Relaxed structures from a DFT study of the reaction I* + H* → HI(g) (recombinative desorption) at facing atoms of two dimer rows (Si-I and Si-H) on otherwise clean Si(001)-2×1

They can include metastable forms and reference structures, such as a clean host or a free molecule. Learned potentials proposed many of the starting structures, and made any amorphous part.

A slab (H33ISi112), relaxed in r2SCAN+rVV10 with the first 64 atoms held:
146
Lattice="15.3748 0 0 0 15.3748 0 0 0 25" pbc="T T F"
H 1.922 0.789 6
H 5.766 0.789 6
H 9.609 0.789 6
H 13.453 0.789 6
H 1.922 3.055 6
H 5.766 3.055 6
H 9.609 3.055 6
H 13.453 3.055 6
H 1.922 4.633 6
H 5.766 4.633 6
H 9.609 4.633 6
H 13.453 4.633 6
H 1.922 6.899 6
H 5.766 6.899 6
H 9.609 6.899 6
H 13.453 6.899 6
H 1.922 8.476 6
H 5.766 8.476 6
H 9.609 8.476 6
H 13.453 8.476 6
H 1.922 10.742 6
H 5.766 10.742 6
H 9.609 10.742 6
H 13.453 10.742 6
H 1.922 12.32 6
H 5.766 12.32 6
H 9.609 12.32 6
H 13.453 12.32 6
H 1.922 14.586 6
H 5.766 14.586 6
H 9.609 14.586 6
H 13.453 14.586 6
Si 1.922 1.922 6.968
Si 5.766 1.922 6.968
Si 9.609 1.922 6.968
Si 13.453 1.922 6.968
Si 1.922 5.766 6.968
Si 5.766 5.766 6.968
Si 9.609 5.766 6.968
Si 13.453 5.766 6.968
Si 1.922 9.609 6.968
Si 5.766 9.609 6.968
Si 9.609 9.609 6.968
Si 13.453 9.609 6.968
Si 1.922 13.453 6.968
Si 5.766 13.453 6.968
Si 9.609 13.453 6.968
Si 13.453 13.453 6.968
Si 0 1.922 8.327
Si 3.844 1.922 8.327
Si 7.687 1.922 8.327
Si 11.531 1.922 8.327
Si 0 5.766 8.327
Si 3.844 5.766 8.327
Si 7.687 5.766 8.327
Si 11.531 5.766 8.327
Si 0 9.609 8.327
Si 3.844 9.609 8.327
Si 7.687 9.609 8.327
Si 11.531 9.609 8.327
Si 0 13.453 8.327
Si 3.844 13.453 8.327
Si 7.687 13.453 8.327
Si 11.531 13.453 8.327
Si 3.858 0 9.679
Si 7.618 0 9.681
Si 11.551 0 9.691
Si 15.317 0 9.679
Si 3.89 3.841 9.679
Si 7.662 3.848 9.693
Si 11.599 3.846 9.687
Si 15.37 3.841 9.682
Si 3.846 7.687 9.684
Si 7.614 7.687 9.679
Si 11.565 7.687 9.681
Si 15.323 7.687 9.679
Si 3.89 11.533 9.679
Si 7.662 11.527 9.694
Si 11.599 11.528 9.687
Si 15.37 11.533 9.682
Si 1.896 0 10.936
Si 9.571 0 10.939
Si 9.585 7.687 10.912
Si 9.641 3.845 10.951
Si 1.948 3.855 10.96
Si 1.888 7.687 10.957
Si 1.948 11.52 10.96
Si 9.642 11.53 10.952
Si 5.733 0 11.138
Si 13.432 0 11.142
Si 5.773 3.84 11.134
Si 13.494 3.837 11.133
Si 5.727 7.687 11.135
Si 13.44 7.687 11.139
Si 5.773 11.535 11.134
Si 13.494 11.538 11.133
Si 1.921 1.916 12.261
Si 9.603 1.922 12.28
Si 1.934 5.768 12.287
Si 9.614 5.795 12.268
Si 1.935 9.606 12.286
Si 9.614 9.579 12.268
Si 1.922 13.458 12.262
Si 9.604 13.454 12.281
Si 5.742 1.92 12.546
Si 5.681 5.759 12.533
Si 13.514 5.757 12.534
Si 5.681 9.616 12.533
Si 13.514 9.618 12.535
Si 5.742 13.455 12.546
Si 13.481 1.92 12.551
Si 13.481 13.454 12.55
Si 7.728 5.778 13.732
Si 7.727 9.596 13.731
Si 0.128 1.817 13.809
Si 7.768 1.802 13.807
Si 3.724 2.03 13.809
Si 11.443 2.014 13.791
Si 11.484 5.635 13.768
Si 3.687 5.738 13.829
Si 0.132 5.894 13.831
Si 0.133 9.48 13.831
Si 3.687 9.638 13.829
Si 11.485 9.742 13.769
Si 3.725 13.345 13.809
Si 11.444 13.363 13.792
Si 0.128 13.556 13.81
Si 7.768 13.572 13.807
Si 2.849 0 14.544
Si 10.538 0.001 14.541
Si 8.687 3.807 14.533
Si 1.007 3.859 14.528
Si 10.767 7.688 14.539
Si 1.008 11.515 14.528
Si 8.687 11.566 14.533
Si 8.42 7.687 14.914
Si 3.079 7.688 15.021
Si 10.914 3.84 15.231
Si 3.225 3.863 15.231
Si 3.225 11.512 15.232
Si 10.913 11.537 15.232
Si 0.626 -0.001 15.272
Si 8.309 -0.001 15.268
Si 0.646 7.687 15.316
H 3.734 7.689 16.364
I 7.873 7.687 17.315

A slab (H33ISi112), relaxed in r2SCAN+rVV10 with the first 64 atoms held:
146
Lattice="15.3748 0 0 0 15.3748 0 0 0 25" pbc="T T F"
H 1.922 0.789 6
H 5.766 0.789 6
H 9.609 0.789 6
H 13.453 0.789 6
H 1.922 3.055 6
H 5.766 3.055 6
H 9.609 3.055 6
H 13.453 3.055 6
H 1.922 4.633 6
H 5.766 4.633 6
H 9.609 4.633 6
H 13.453 4.633 6
H 1.922 6.899 6
H 5.766 6.899 6
H 9.609 6.899 6
H 13.453 6.899 6
H 1.922 8.476 6
H 5.766 8.476 6
H 9.609 8.476 6
H 13.453 8.476 6
H 1.922 10.742 6
H 5.766 10.742 6
H 9.609 10.742 6
H 13.453 10.742 6
H 1.922 12.32 6
H 5.766 12.32 6
H 9.609 12.32 6
H 13.453 12.32 6
H 1.922 14.586 6
H 5.766 14.586 6
H 9.609 14.586 6
H 13.453 14.586 6
Si 1.922 1.922 6.968
Si 5.766 1.922 6.968
Si 9.609 1.922 6.968
Si 13.453 1.922 6.968
Si 1.922 5.766 6.968
Si 5.766 5.766 6.968
Si 9.609 5.766 6.968
Si 13.453 5.766 6.968
Si 1.922 9.609 6.968
Si 5.766 9.609 6.968
Si 9.609 9.609 6.968
Si 13.453 9.609 6.968
Si 1.922 13.453 6.968
Si 5.766 13.453 6.968
Si 9.609 13.453 6.968
Si 13.453 13.453 6.968
Si 0 1.922 8.327
Si 3.844 1.922 8.327
Si 7.687 1.922 8.327
Si 11.531 1.922 8.327
Si 0 5.766 8.327
Si 3.844 5.766 8.327
Si 7.687 5.766 8.327
Si 11.531 5.766 8.327
Si 0 9.609 8.327
Si 3.844 9.609 8.327
Si 7.687 9.609 8.327
Si 11.531 9.609 8.327
Si 0 13.453 8.327
Si 3.844 13.453 8.327
Si 7.687 13.453 8.327
Si 11.531 13.453 8.327
Si 3.913 0 9.68
Si 7.673 0 9.68
Si 11.589 0 9.68
Si 15.354 0 9.691
Si 3.865 3.848 9.692
Si 7.64 3.842 9.68
Si 11.54 3.84 9.681
Si 15.308 3.847 9.69
Si 3.916 7.687 9.677
Si 7.683 7.687 9.683
Si 11.585 7.687 9.678
Si 15.342 7.687 9.684
Si 3.866 11.527 9.692
Si 7.64 11.532 9.68
Si 11.54 11.534 9.681
Si 15.308 11.528 9.69
Si 1.959 0 10.936
Si 9.636 0 10.938
Si 1.949 7.687 10.917
Si 9.643 7.688 10.95
Si 1.89 3.847 10.956
Si 9.587 3.851 10.954
Si 1.89 11.527 10.955
Si 9.586 11.523 10.954
Si 5.798 0 11.137
Si 13.473 0 11.145
Si 5.753 3.84 11.131
Si 13.412 3.839 11.139
Si 5.801 7.687 11.132
Si 13.465 7.688 11.142
Si 5.753 11.535 11.131
Si 13.412 11.536 11.139
Si 1.928 1.92 12.278
Si 9.609 1.918 12.263
Si 1.925 5.795 12.274
Si 9.605 5.767 12.275
Si 1.926 9.58 12.274
Si 9.605 9.608 12.275
Si 1.928 13.454 12.278
Si 9.609 13.457 12.262
Si 5.786 1.921 12.543
Si 5.834 5.76 12.529
Si 13.39 5.76 12.543
Si 5.833 9.614 12.529
Si 13.39 9.615 12.542
Si 5.786 13.454 12.543
Si 13.426 1.92 12.555
Si 13.426 13.455 12.555
Si 3.763 1.803 13.803
Si 11.401 1.822 13.814
Si 0.092 2.01 13.794
Si 7.802 2.035 13.805
Si 0.051 5.641 13.772
Si 7.839 5.717 13.799
Si 3.801 5.792 13.754
Si 11.391 5.902 13.839
Si 11.391 9.474 13.84
Si 3.801 9.584 13.754
Si 0.051 9.732 13.771
Si 7.838 9.656 13.799
Si 7.802 13.339 13.805
Si 0.092 13.362 13.794
Si 3.763 13.574 13.803
Si 11.4 13.553 13.813
Si 1.006 -0.001 14.544
Si 8.666 0 14.54
Si 2.85 3.81 14.532
Si 10.514 3.863 14.528
Si 0.786 7.687 14.548
Si 10.513 11.512 14.528
Si 2.851 11.566 14.532
Si 8.448 7.687 14.945
Si 3.133 7.688 14.977
Si 0.624 3.839 15.228
Si 8.295 3.868 15.234
Si 0.624 11.533 15.228
Si 8.294 11.506 15.233
Si 3.235 0.001 15.271
Si 10.887 0 15.264
Si 10.869 7.688 15.346
H 3.468 7.688 16.425
I 7.172 7.685 17.095

A slab (H35ISi112), relaxed in r2SCAN+rVV10 with the first 64 atoms held:
148
Lattice="15.3748 0 0 0 15.3748 0 0 0 25" pbc="T T F"
H 1.922 0.789 6
H 5.766 0.789 6
H 9.609 0.789 6
H 13.453 0.789 6
H 1.922 3.055 6
H 5.766 3.055 6
H 9.609 3.055 6
H 13.453 3.055 6
H 1.922 4.633 6
H 5.766 4.633 6
H 9.609 4.633 6
H 13.453 4.633 6
H 1.922 6.899 6
H 5.766 6.899 6
H 9.609 6.899 6
H 13.453 6.899 6
H 1.922 8.476 6
H 5.766 8.476 6
H 9.609 8.476 6
H 13.453 8.476 6
H 1.922 10.742 6
H 5.766 10.742 6
H 9.609 10.742 6
H 13.453 10.742 6
H 1.922 12.32 6
H 5.766 12.32 6
H 9.609 12.32 6
H 13.453 12.32 6
H 1.922 14.586 6
H 5.766 14.586 6
H 9.609 14.586 6
H 13.453 14.586 6
Si 1.922 1.922 6.968
Si 5.766 1.922 6.968
Si 9.609 1.922 6.968
Si 13.453 1.922 6.968
Si 1.922 5.766 6.968
Si 5.766 5.766 6.968
Si 9.609 5.766 6.968
Si 13.453 5.766 6.968
Si 1.922 9.609 6.968
Si 5.766 9.609 6.968
Si 9.609 9.609 6.968
Si 13.453 9.609 6.968
Si 1.922 13.453 6.968
Si 5.766 13.453 6.968
Si 9.609 13.453 6.968
Si 13.453 13.453 6.968
Si 0 1.922 8.327
Si 3.844 1.922 8.327
Si 7.687 1.922 8.327
Si 11.531 1.922 8.327
Si 0 5.766 8.327
Si 3.844 5.766 8.327
Si 7.687 5.766 8.327
Si 11.531 5.766 8.327
Si 0 9.609 8.327
Si 3.844 9.609 8.327
Si 7.687 9.609 8.327
Si 11.531 9.609 8.327
Si 0 13.453 8.327
Si 3.844 13.453 8.327
Si 7.687 13.453 8.327
Si 11.531 13.453 8.327
Si 3.907 0 9.683
Si 7.671 0 9.69
Si 11.594 0 9.681
Si 15.359 0 9.688
Si 3.861 3.842 9.686
Si 7.633 3.843 9.686
Si 11.55 3.842 9.685
Si 15.322 3.843 9.685
Si 3.899 7.687 9.677
Si 7.659 7.687 9.678
Si 11.588 7.687 9.677
Si 15.348 7.687 9.678
Si 3.861 11.533 9.686
Si 7.633 11.532 9.686
Si 11.55 11.533 9.685
Si 15.322 11.532 9.685
Si 1.955 0 10.943
Si 9.643 0 10.944
Si 1.941 7.687 10.927
Si 9.628 7.688 10.924
Si 1.9 3.848 10.956
Si 9.588 3.846 10.954
Si 1.9 11.527 10.956
Si 9.588 11.528 10.953
Si 5.791 0 11.148
Si 13.478 0 11.143
Si 5.741 3.836 11.137
Si 13.43 3.84 11.135
Si 5.78 7.688 11.136
Si 13.47 7.688 11.135
Si 5.74 11.539 11.137
Si 13.43 11.535 11.135
Si 1.918 1.919 12.277
Si 9.608 1.919 12.278
Si 1.89 5.779 12.261
Si 9.581 5.779 12.257
Si 1.89 9.595 12.261
Si 9.58 9.596 12.257
Si 1.918 13.456 12.277
Si 9.608 13.456 12.277
Si 5.773 5.758 12.535
Si 13.471 5.76 12.536
Si 5.773 9.617 12.535
Si 13.47 9.615 12.536
Si 5.757 1.92 12.56
Si 13.446 1.922 12.551
Si 5.758 13.455 12.56
Si 13.446 13.453 12.552
Si 3.728 1.803 13.821
Si 11.424 1.807 13.819
Si 0.096 2.021 13.806
Si 7.788 2.022 13.812
Si 0.118 5.713 13.795
Si 7.801 5.695 13.782
Si 3.733 5.805 13.76
Si 11.427 5.805 13.755
Si 3.733 9.57 13.76
Si 11.426 9.571 13.755
Si 0.118 9.661 13.796
Si 7.8 9.68 13.782
Si 0.096 13.352 13.806
Si 7.788 13.353 13.811
Si 3.729 13.572 13.821
Si 11.423 13.569 13.818
Si 2.8 3.813 14.537
Si 10.493 3.815 14.536
Si 2.8 11.562 14.538
Si 10.491 11.561 14.536
Si 0.977 -0.001 14.552
Si 8.684 0 14.551
Si 8.334 7.687 14.925
Si 0.649 7.687 14.977
Si 3.051 7.688 15.013
Si 10.741 7.688 15.002
Si 0.587 3.861 15.228
Si 8.282 3.864 15.236
Si 0.587 11.513 15.229
Si 8.28 11.512 15.236
Si 3.202 0 15.282
Si 10.91 0.001 15.281
H 0.138 7.686 16.38
H 3.617 7.688 16.39
H 11.268 7.688 16.395
I 7.391 7.687 17.216

A slab (H33ISi112), relaxed in r2SCAN+rVV10 with the first 64 atoms held:
146
Lattice="15.3748 0 0 0 15.3748 0 0 0 25" pbc="T T F"
H 1.922 0.789 6
H 5.766 0.789 6
H 9.609 0.789 6
H 13.453 0.789 6
H 1.922 3.055 6
H 5.766 3.055 6
H 9.609 3.055 6
H 13.453 3.055 6
H 1.922 4.633 6
H 5.766 4.633 6
H 9.609 4.633 6
H 13.453 4.633 6
H 1.922 6.899 6
H 5.766 6.899 6
H 9.609 6.899 6
H 13.453 6.899 6
H 1.922 8.476 6
H 5.766 8.476 6
H 9.609 8.476 6
H 13.453 8.476 6
H 1.922 10.742 6
H 5.766 10.742 6
H 9.609 10.742 6
H 13.453 10.742 6
H 1.922 12.32 6
H 5.766 12.32 6
H 9.609 12.32 6
H 13.453 12.32 6
H 1.922 14.586 6
H 5.766 14.586 6
H 9.609 14.586 6
H 13.453 14.586 6
Si 1.922 1.922 6.968
Si 5.766 1.922 6.968
Si 9.609 1.922 6.968
Si 13.453 1.922 6.968
Si 1.922 5.766 6.968
Si 5.766 5.766 6.968
Si 9.609 5.766 6.968
Si 13.453 5.766 6.968
Si 1.922 9.609 6.968
Si 5.766 9.609 6.968
Si 9.609 9.609 6.968
Si 13.453 9.609 6.968
Si 1.922 13.453 6.968
Si 5.766 13.453 6.968
Si 9.609 13.453 6.968
Si 13.453 13.453 6.968
Si 0 1.922 8.327
Si 3.844 1.922 8.327
Si 7.687 1.922 8.327
Si 11.531 1.922 8.327
Si 0 5.766 8.327
Si 3.844 5.766 8.327
Si 7.687 5.766 8.327
Si 11.531 5.766 8.327
Si 0 9.609 8.327
Si 3.844 9.609 8.327
Si 7.687 9.609 8.327
Si 11.531 9.609 8.327
Si 0 13.453 8.327
Si 3.844 13.453 8.327
Si 7.687 13.453 8.327
Si 11.531 13.453 8.327
Si 3.907 0 9.681
Si 7.669 0 9.687
Si 11.594 0 9.681
Si 15.359 0 9.687
Si 3.86 3.842 9.685
Si 7.633 3.843 9.684
Si 11.549 3.842 9.686
Si 15.325 3.843 9.686
Si 3.896 7.687 9.681
Si 7.662 7.687 9.682
Si 11.587 7.687 9.678
Si 15.35 7.687 9.68
Si 3.86 11.533 9.685
Si 7.633 11.532 9.684
Si 11.549 11.533 9.685
Si 15.325 11.532 9.687
Si 1.955 0 10.941
Si 9.64 0 10.939
Si 1.938 7.687 10.938
Si 9.632 7.688 10.934
Si 1.902 3.846 10.96
Si 9.586 3.846 10.954
Si 1.902 11.528 10.96
Si 9.586 11.529 10.953
Si 5.79 0 11.145
Si 13.477 0 11.142
Si 5.74 3.835 11.132
Si 13.431 3.835 11.133
Si 5.781 7.688 11.136
Si 13.47 7.688 11.135
Si 5.74 11.54 11.132
Si 13.43 11.54 11.133
Si 1.922 1.916 12.276
Si 9.604 1.917 12.274
Si 1.893 5.778 12.272
Si 9.577 5.778 12.267
Si 1.894 9.597 12.272
Si 9.576 9.598 12.266
Si 1.922 13.459 12.276
Si 9.604 13.458 12.273
Si 5.773 5.754 12.531
Si 13.471 5.758 12.531
Si 5.773 9.621 12.53
Si 13.47 9.618 12.531
Si 5.757 1.92 12.555
Si 13.446 1.92 12.553
Si 5.758 13.455 12.555
Si 13.445 13.455 12.553
Si 3.733 1.799 13.819
Si 11.418 1.803 13.813
Si 0.099 2.016 13.804
Si 7.785 2.023 13.807
Si 0.108 5.695 13.797
Si 7.792 5.689 13.785
Si 3.741 5.801 13.764
Si 11.438 5.797 13.761
Si 3.741 9.574 13.764
Si 11.437 9.579 13.761
Si 0.108 9.679 13.798
Si 7.792 9.686 13.785
Si 0.099 13.358 13.804
Si 7.786 13.352 13.806
Si 3.733 13.575 13.82
Si 11.417 13.572 13.813
Si 0.99 0 14.548
Si 8.675 0 14.548
Si 2.809 3.809 14.533
Si 10.49 3.813 14.535
Si 2.808 11.566 14.534
Si 10.489 11.563 14.538
Si 0.67 7.687 14.899
Si 8.314 7.688 14.919
Si 10.717 7.688 14.942
Si 3.054 7.687 15.008
Si 0.597 3.849 15.229
Si 8.277 3.86 15.237
Si 0.596 11.525 15.229
Si 8.275 11.515 15.237
Si 3.214 0 15.289
Si 10.902 0.001 15.281
H 3.604 7.688 16.391
I 7.375 7.687 17.211
